Computed values

Crystal  Symmetry  Theory  Remark  Theoretical band gap [eV]
CuScGeSe3  Cmcm, #63  DFT-HSE06  -  0.57
Fr3PtH5  P4/mbm, #127  DFT-HSE06  -  2.62
ordered Cs0.8Rb0.2F  I4/m, #87  DFT-HSE06  -  7.26
Sr2Au4ZnIn3  P-4m2, #115  DFT-r2SCAN  -  0.00
MgRu2P2  I4/mmm, #139  DFT-HSE06  -  0.00
TlCo2CrCl8  R-3  DFT-HSE06  -  2.90
RbRhF5  Imma, #74  DFT-HSE06  -  2.69
Ti3VSb2(PO4)6  R3, #146  DFT-HSE06  -  0.97
PbMoCl6  C2/c  DFT-HSE06  -  1.54
CdFeCl4  I-4, #82  DFT-HSE06  -  3.39
NiAsTe  P21/c, #14  DFT-HSE06  -  0.00
Sr3OsN3  P63/m, #176  DFT-HSE06  -  0.21
Rb3Tm3ThTe8  R-3m, #166  r²SCAN+rVV10  4f levels left out  1.60
SrYAuTe2S  Cmcm, #63  DFT-HSE06  -  1.37
Sc5Ge2Bi  I4/mcm  DFT-r2SCAN  -  0.00
YAsP4  P21/m, #11  DFT-r2SCAN  -  0.44
Ba3Y2OsO9  P-3m1, #164  DFT-HSE06  -  0.90
AuH3SBr3  Pc, #7  DFT-HSE06  -  0.00
BiCoOsO6  P312, #149  DFT-HSE06  -  0.00
Na2PuCuSb2  Pmc21  DFT-HSE06  -  0.00
Ac(NO3)(OH)2  P21, #4  DFT-HSE06  -  5.15
Cs3Ce2AcSe6  C2/m, #12  DFT-HSE06  -  3.01
LaY2Ag  P4/mmm  DFT-r2SCAN  -  0.00
Sc4InGaC2  P-6m2, #187  DFT-r2SCAN  -  0.00